DFT results

We ran r2SCAN+rVV10 on a surface Cu atom (bonded to 9 Cu, and to N of the adsorbate; 0.2 Å above the adsorbate-free surface's top heavy atom; one of 2 alike) beside intact adsorbed SiMe(NMe2)3 on adsorbate-free Cu (111) facet (coverage 1.14 per nm²) and found that its smallest bond length d(Cu–Cu) is 2.54 Å, its largest bonded Cu–Cu distance is 2.64 Å and its Cu–N(ads) bond length is 2.33 Å.